## bare Cu(100), ordered monolayer of the thiol C4H10S (R-SH → RS* + ½ H2, R = butyl), 5.26 molecules per nm², 2 per cell
r²SCAN+rVV10 on rev-vdW-DF2 geometries results
remark: this kind of calculation missed its lab check; without the metal adatoms that real thiolates bind; such changes were mostly too negative
work function change upon coating: -1.84 eV